Computed values

When the reaction Ru(tmm)(CO)3 → Ru(tmm)(CO)2* + CO* (Ru(tmm)(CO)3 = tricarbonyl(trimethylenemethane)ruthenium) at a full inhibitor layer of trimethoxy(propyl)silane (bound by Si(nPr)(OMe)3 → SiC6H15O3* + ½ H2; 1.9 per nm²), less one molecule per cell, on bare Ru(0001) (1.57 nm² cell, gas at 10 Pa) is calculated with transition-state theory on optB88-vdW//r²SCAN+rVV10 (remark: not checked against measurements; other bonds change too; with estimated vibrations), the common logarithm of the rate coefficient for the reverse process (per second) at 250 °C is 11.5 and the log10 of the reaction probability per surface collision at 250 °C is 0.0.
When the band of the symmetric Ge-H stretch of GeH3 bonded to Si (one mode per cell) at the reacting site before the step GeH3* → GeH* + H2(g) (at two bonded surface atoms (Si-GeH3 and Si-H)) on otherwise H-terminated Si(110) (lateral cell size 1.3 nm²) is calculated with rev-vdW-DF2, the harmonic vibrational frequency is 2032 1/cm.